formula  symmetry  case  theory  remark  hole mass (harmonic mean over directions) [m_e]
ordered W0.5Mo0.5Te2  P-6m2, hexagonal  -  rVV10  doubtful  1.372
ordered Ge0.3125Si0.6875  Pm, monoclinic  -  GGA-PBEsol  -  0.165
ordered W0.5Mo0.5O3  Pmm2, orthorhombic  -  GGA-PBE  doubtful: the gap is so narrow that the bands may be inverted  1.677
anatase-type SnO2  I41/amd, tetragonal  -  r2SCAN meta-GGA  doubtful  3.293
ordered In0.5Ga0.5AlO3  R3, rhombohedral  -  GGA-PBEsol  doubtful  1.918
CdPb3O4  P4mm  on the lattice of CdSn3O4  PBE+D3(BJ)  -  0.896
MoSeTe  -  sheet, +2.4% biaxial strain in its plane  GGA-PBE  doubtful  0.607
CaMgAsI  Pmm2  -  GGA-PBE  doubtful  1.922